Relaxed structures from a DFT study of a Si vacancy near the interface of Si3N4 on Si(001)

They can include metastable forms and reference structures, such as a clean host or a free molecule. Learned potentials proposed many of the starting structures, and made any amorphous part.

A periodic cell (H36N144Si325, charge -2), relaxed in HSE06:
505
Lattice="11.5491 11.5491 0 -11.5491 11.5491 0 0.5542 0.4135 28.1478" pbc="T T T"
Si -4.995 8.938 0.034
Si 6.555 8.936 0.037
N -4.681 15.078 0.045
N 6.866 15.08 0.049
N -0.135 5.004 0.11
N -5.01 10.626 0.121
N 6.542 10.624 0.125
N -0.141 16.551 0.112
H 0.103 5.973 0.276
H 0.099 17.519 0.277
N -7.503 15.493 0.468
N 4.041 15.491 0.474
N -7.399 11.763 0.572
N 4.149 11.761 0.576
Si -1.847 11.995 0.813
Si 9.703 11.994 0.815
Si -1.622 4.544 0.986
Si -1.835 8.469 0.965
Si -1.627 16.09 0.986
Si -1.835 20.014 0.968
Si 2.491 3.465 1.151
Si -9.006 11.518 1.243
Si 2.541 11.517 1.245
Si 2.485 15.011 1.155
Si -5.905 15.35 1.226
Si 5.64 15.35 1.229
Si 2.821 7.721 1.374
Si -5.915 11.403 1.417
Si 5.636 11.403 1.419
Si 2.817 19.267 1.372
Si -6.336 7.826 1.569
Si 5.216 7.828 1.573
Si -1.59 2.358 2.232
Si -1.592 13.906 2.235
Si 2.131 5.657 2.374
Si -1.778 6.382 2.381
Si 2.124 17.202 2.375
Si -1.78 17.925 2.385
Si -5.667 5.801 2.538
Si -1.92 10.195 2.496
Si 9.63 10.191 2.499
Si -5.663 17.351 2.538
Si -9.385 9.639 2.603
Si 2.164 9.641 2.607
Si -5.562 13.458 2.588
Si 5.979 13.459 2.591
Si -9.279 13.354 2.712
Si 2.262 13.352 2.716
Si -5.84 9.672 2.95
Si 5.715 9.675 2.951
Si 0.181 6.052 3.721
Si -3.521 13.701 3.748
Si 8.025 13.701 3.741
Si 0.176 17.587 3.728
Si 0.2 2.141 3.799
Si -3.672 6.047 3.792
Si 0.094 9.883 3.793
Si 0.195 13.691 3.81
Si -3.671 17.587 3.799
Si 0.096 21.417 3.792
Si 3.967 5.768 3.922
Si 3.961 17.309 3.921
Si -3.728 9.847 3.974
Si 7.824 9.836 3.977
Si -7.405 13.47 4.075
Si 4.134 13.47 4.081
Si -7.714 9.722 4.254
Si 3.842 9.731 4.252
Si -3.629 4.071 5.135
Si 0.176 4.101 5.126
Si 0.168 15.643 5.148
Si 0.16 0.216 5.21
Si 0.159 7.925 5.167
Si 0.151 11.772 5.228
Si 7.886 11.809 5.247
Si -3.621 15.615 5.151
Si 0.157 19.457 5.174
Si -3.7 7.884 5.266
Si 7.852 7.872 5.274
Si -3.658 11.813 5.258
Si -7.497 15.465 5.331
Si 4.026 15.463 5.338
Si 3.944 7.699 5.362
Si 3.932 19.232 5.362
Si -7.541 11.664 5.521
Si 3.988 11.668 5.53
Si -1.728 4.05 6.534
Si 2.058 4.025 6.579
Si -5.623 7.838 6.629
Si 5.934 7.816 6.642
Si -1.745 7.866 6.586
Si -1.749 11.731 6.647
Si 9.804 11.717 6.62
Si -5.527 15.562 6.601
Si -1.73 15.585 6.567
Si 2.04 15.559 6.615
Si 6.009 15.571 6.582
Si -1.745 19.381 6.597
Si 2.003 7.863 6.654
Si -9.541 11.739 6.706
Si -5.537 11.733 6.723
Si 6.004 11.725 6.708
Si 1.993 11.753 6.734
Si 1.995 19.355 6.668
Si -1.745 2.141 7.935
Si 2.034 2.144 8.002
Si -5.595 5.923 7.979
Si -1.745 5.943 7.954
Si 2.048 5.93 7.973
Si 5.963 9.746 8.002
Si -5.567 9.754 8.014
Si -1.748 9.771 8
Si 2.024 9.783 8.041
Si -5.552 13.686 8.037
Si -1.753 13.69 7.991
Si 5.963 13.687 8.004
Si 1.999 17.437 8.044
Si -5.562 17.454 8.014
Si -1.745 17.47 7.998
Si -1.749 21.304 7.975
Si 2.059 21.3 7.995
Si 1.995 13.692 8.059
Si -3.672 5.943 9.329
Si 4.002 5.954 9.298
Si -7.536 9.766 9.321
Si 4.005 9.775 9.329
Si -7.547 13.698 9.312
Si 3.993 13.697 9.322
Si 7.9 13.69 9.335
Si 3.993 17.492 9.309
Si 0.13 2.138 9.364
Si 0.157 5.931 9.352
Si 7.879 9.721 9.365
Si -3.659 9.764 9.397
Si -3.64 13.686 9.418
Si -3.647 17.43 9.399
Si 0.161 21.269 9.376
Si 0.125 9.801 9.455
Si 0.098 13.678 9.46
Si 0.103 17.378 9.471
Si -7.537 11.725 10.608
Si 3.987 11.731 10.624
Si 7.882 11.721 10.62
Si 11.708 11.708 10.642
Si -3.683 4.059 10.73
Si 3.986 4.071 10.69
Si 4.011 7.842 10.713
Si -3.592 11.728 10.725
Si 3.967 15.613 10.708
Si 4.008 19.387 10.715
Si 0.156 4.055 10.752
Si -3.679 7.815 10.753
Si 0.167 7.817 10.763
Si 0.029 11.761 10.82
Si -3.675 19.346 10.765
Si 0.165 19.337 10.776
Si -3.599 15.57 10.877
Si 0.019 15.503 10.97
Si -5.602 11.781 11.925
Si 5.937 11.767 11.933
Si -9.448 11.747 11.965
Si 9.793 11.654 11.983
Si 2.076 11.782 11.993
Si -5.652 15.622 12.046
Si -1.76 4.062 12.1
Si 2.103 4.078 12.101
Si -5.633 7.829 12.111
Si -1.757 7.782 12.122
Si 2.114 7.835 12.13
Si 5.916 7.819 12.114
Si 2.088 15.595 12.136
Si 5.898 15.629 12.054
Si -1.757 19.294 12.14
Si 2.114 19.364 12.138
Si -1.84 11.895 12.336
Si -1.845 15.304 12.569
Si -1.76 9.77 13.338
Si -5.56 9.876 13.278
Si 2.066 9.862 13.335
Si 5.978 9.864 13.283
Si 9.831 13.597 13.273
Si -5.577 13.677 13.327
Si 5.9 13.671 13.323
Si 2.076 21.396 13.335
Si 9.796 9.735 13.368
Si -9.365 13.65 13.353
Si 2.139 13.65 13.431
Si -1.748 5.912 13.594
Si 2.141 5.933 13.603
Si 5.891 5.901 13.567
Si -1.754 17.433 13.638
Si 2.126 17.467 13.618
Si 5.879 17.46 13.566
Si -3.335 13.646 14.049
Si -0.024 13.642 14.282
Si 7.876 13.567 14.529
Si 0.212 2.022 14.592
Si -7.494 10.018 14.563
Si 4.046 10.023 14.567
Si 7.862 9.735 14.688
Si -3.671 9.759 14.681
Si 0.145 9.803 14.709
Si 0.164 21.32 14.721
Si -7.465 13.741 14.776
Si 4.051 13.739 14.8
Si -3.734 5.844 14.918
Si 0.213 5.931 14.984
Si -3.738 17.385 14.95
Si 0.21 17.453 15.018
Si 4.031 5.926 15.107
Si 4.025 17.471 15.116
Si -3.62 11.88 15.707
Si 7.851 11.722 15.927
Si 0.097 11.845 15.875
Si -3.627 15.19 15.911
Si -7.428 8.221 15.971
Si 4.12 8.223 15.968
Si 11.663 11.725 16.018
Si 0.195 15.259 16
Si 0.184 3.793 16.092
Si -3.772 7.87 16.133
Si -7.514 11.832 16.109
Si 4.019 11.827 16.127
Si 7.872 15.288 16.077
Si 7.765 7.865 16.158
Si 0.287 7.995 16.23
Si 0.298 19.52 16.252
Si -7.525 15.354 16.55
Si 4.007 15.355 16.57
H -1.939 9.807 17.121
H 9.623 9.81 17.131
Si -1.843 12.243 17.198
Si -1.727 14.702 17.22
Si -1.74 3.152 17.274
Si -1.805 8.316 17.291
Si -5.436 11.758 17.267
Si 1.96 11.806 17.334
Si 9.699 12.231 17.27
Si -1.803 19.867 17.299
Si -5.62 8.558 17.429
Si 2.346 8.69 17.371
Si 6.026 11.705 17.389
Si -9.531 11.791 17.394
Si 2.359 20.237 17.391
Si 5.907 8.541 17.462
Si -5.319 14.755 17.567
Si 6.173 14.771 17.642
Si 1.834 3.312 17.719
Si 1.804 14.858 17.687
N -5.334 10.186 18.038
N 6.083 10.14 18.183
N 2.084 10.263 18.211
N -9.419 10.254 18.259
N -5.221 13.107 18.406
N 1.627 13.193 18.446
N 1.647 1.645 18.472
N 2.781 7.45 18.534
N 6.284 13.106 18.457
N 2.782 18.992 18.546
N 5.661 7.387 18.74
H -4.585 10.152 18.738
H 6.378 6.669 18.779
N -5.901 7.472 18.767
N -1.724 15.538 18.833
N -1.728 3.992 18.868
N 1.352 4.523 18.933
H 0.046 7.199 18.876
H 6.837 10.1 18.877
N -4.868 15.878 18.885
N 6.667 15.883 18.943
N 1.352 16.072 18.919
H 0.045 18.747 18.88
H -5.103 6.888 18.989
Si -1.605 11.154 19.328
N 4.03 5.109 19.412
Si 4.184 6.843 19.393
N -0.405 9.884 19.417
Si 9.952 11.155 19.382
N 4.04 16.669 19.431
Si 4.189 18.406 19.409
N -0.398 21.439 19.431
Si 1.368 7.346 19.518
Si 1.366 18.887 19.525
Si -1.709 8.715 19.597
Si -3.298 15.613 19.627
Si -1.708 20.266 19.606
Si -3.307 4.066 19.662
Si -0.202 4.246 19.749
Si -0.206 15.789 19.725
Si 1.255 10.158 19.757
Si 1.262 21.701 19.782
Si 0.804 1.369 20.031
Si 0.795 12.917 20.003
N -2.776 10.078 20.092
N 8.778 10.081 20.118
Si -6.154 15.85 20.131
Si 2.486 4.905 20.243
N -0.864 12.415 20.163
N 10.695 12.418 20.209
Si -5.117 13.244 20.167
Si 6.425 13.253 20.209
Si 5.389 15.864 20.18
Si 2.484 16.449 20.238
H -1.482 13.202 20.321
H 10.076 13.2 20.384
N 1.651 8.745 20.53
N 1.642 20.282 20.545
N 0.519 2.925 20.649
N -3.715 14.179 20.584
N 7.839 14.176 20.613
N 0.515 14.468 20.633
N -6.432 14.256 20.657
N 5.121 14.27 20.705
N 1.753 6.341 20.798
N -9.938 11.539 20.799
N 1.607 11.542 20.78
N 1.75 17.882 20.804
H -7.546 10.232 20.887
H 4.011 10.241 20.878
N -2.234 7.77 20.98
H -5.376 8.742 20.969
H 6.157 8.696 21.017
N -2.232 19.318 20.985
N -3.14 5.053 21.078
N -3.14 16.6 21.051
N 4.162 7.171 21.173
N -0.589 16.607 21.245
N 4.159 18.722 21.189
N -0.586 5.064 21.262
Si 2.586 7.727 21.513
N -5.54 12.129 21.481
N 6.005 12.129 21.505
Si 2.579 19.266 21.523
H -5.018 5.8 21.611
Si -3.172 9.236 21.576
Si 8.373 9.226 21.59
N -5.754 16.647 21.618
H -5.007 17.325 21.566
Si -1.939 6.156 21.676
N -4.899 9.25 21.711
N 6.645 9.244 21.723
N 5.793 16.661 21.662
Si -1.941 17.697 21.663
N 3.103 4.38 21.793
N 3.099 15.929 21.797
N -7.539 10.413 21.89
N 4.004 10.411 21.883
Si -0.288 3.485 22.032
Si -0.291 15.028 22.014
Si -3.233 15.141 21.959
Si 8.319 15.144 21.984
Si -6.644 13.357 22.125
Si 4.303 5.696 22.181
Si -8.88 11.486 22.219
Si 2.659 11.485 22.206
Si 4.897 13.353 22.153
Si 4.289 17.251 22.201
Si -5.824 10.595 22.274
Si 5.717 10.589 22.284
N -8.359 13.136 22.343
N -1.752 2.773 22.373
N 3.182 13.132 22.352
N -1.756 14.316 22.354
H 0.052 8.726 22.454
H 0.055 20.281 22.462
Si 2.517 3.114 22.815
H -0.524 11.571 22.805
H 11.024 11.576 22.81
Si 2.512 14.663 22.816
N -0.236 7.955 23.042
N 2.415 8.084 23.102
N -0.233 19.51 23.05
N 2.414 19.632 23.11
N 0.835 3.049 23.208
N -2.567 9.548 23.217
N 8.98 9.545 23.226
N 0.829 14.601 23.2
N -2.264 6.423 23.412
N -2.261 17.968 23.402
N -3.537 15.361 23.676
N 8.013 15.358 23.697
Si -1.727 8.089 23.815
N -9.448 10.853 23.796
N 2.095 10.851 23.787
N -0.656 11.532 23.814
N 10.894 11.532 23.818
N -6.1 13.579 23.8
N 5.445 13.578 23.819
Si -1.727 19.633 23.817
N 4.238 5.935 23.894
Si 1.115 7.43 23.927
N -3.317 12.497 23.862
N 8.232 12.496 23.871
Si -2.43 13.967 23.878
Si 9.121 13.964 23.895
N 4.224 17.488 23.912
Si 1.114 18.982 23.937
N -5.479 10.823 23.992
N 6.065 10.822 24
N 1.378 5.791 24.099
N 1.371 17.342 24.107
H 4.43 7.934 24.232
Si -2.316 11.082 24.178
Si 9.233 11.079 24.185
H 4.432 19.483 24.234
Si 2.666 9.262 24.295
Si 2.67 20.811 24.301
N 3.09 3.521 24.361
Si -4.953 12.431 24.438
Si 6.594 12.429 24.448
N 3.082 15.07 24.366
Si -3.15 5.324 24.474
H 0.622 5.278 24.542
H 0.61 16.827 24.538
Si -3.149 16.871 24.462
Si 2.847 5.196 24.735
N -7.248 8.833 24.684
N 4.298 8.834 24.682
Si 2.837 16.743 24.746
Si 0.455 2.754 24.832
Si 0.804 11.548 24.767
Si 0.451 14.303 24.825
Si 0.805 23.098 24.771
N -4.505 6.284 24.892
N -4.499 17.836 24.884
Si 5.5 5.631 25.008
N -1.257 14.077 25.045
Si 5.492 17.18 25.018
N -1.253 2.526 25.059
Si -7.078 14.333 25.056
Si 4.463 14.333 25.067
N 1.403 8.449 25.309
Si -5.984 9.773 25.275
Si 5.561 9.771 25.28
N 1.407 20.001 25.318
N 1.302 1.492 25.533
N -1.45 8.406 25.541
N 1.299 13.04 25.53
N -1.45 19.951 25.544
N -6.312 15.679 25.781
N 5.229 15.68 25.79
N 0.408 4.089 25.904
N -2.745 10.832 25.853
N 8.805 10.83 25.858
N 0.405 15.632 25.904
N -2.43 4.884 26.012
N -2.434 16.43 26.003
N 0.346 10.724 26.142
N 0.344 22.274 26.146
Si -1.233 3.726 26.247
Si 0.112 9.049 26.247
N 6.577 12.547 26.193
N -4.971 12.55 26.184
Si -1.238 15.27 26.239
N -4.565 8.831 26.28
N 6.983 8.83 26.282
N -7.617 13.271 26.308
N 3.927 13.268 26.314
Si 0.112 20.598 26.251
Si -4.779 7.064 26.443
Si 6.774 7.063 26.437
Si -2.73 9.222 26.351
Si 8.819 9.218 26.354
N 2.825 5.327 26.48
N -6.791 10.572 26.516
N 4.756 10.569 26.522
N 2.818 16.876 26.489
N 5.198 6.506 26.555
N 5.195 18.056 26.565
Si -9.233 13.263 26.942
Si 2.31 13.261 26.943
H -7.506 10.029 26.976
H 4.037 10.028 26.981
Si -3.552 11.927 27.035
Si 7.997 11.925 27.04
Si -6.507 12.173 27
Si 5.039 12.171 27.005
Si 4.45 5.05 27.065
Si 4.443 16.601 27.073
Si 1.43 4.567 27.162
Si 1.423 16.112 27.166
H -1.293 3.237 27.626
H -1.305 14.781 27.618
Si -2.963 5.079 27.683
N -3.759 6.578 27.692
Si -2.962 16.625 27.675
N -3.758 18.124 27.688
Si 0.442 11.078 27.824
Si 0.443 22.628 27.826
N 2.077 3.179 27.94
N -2.522 12.857 27.913
N 9.028 12.858 27.915
N 2.071 14.724 27.943
N 0.043 9.256 28.014
N -9.517 11.885 28
N 2.031 11.882 28.002
N 0.043 20.805 28.018
H -3.165 7.31 28.068
H 2.993 8.314 28.091
N -2.711 8.994 28.059
N 8.838 8.991 28.062
H -3.789 14.525 28.143
H 7.757 14.527 28.144
H -3.167 18.856 28.068
H 2.989 19.861 28.089
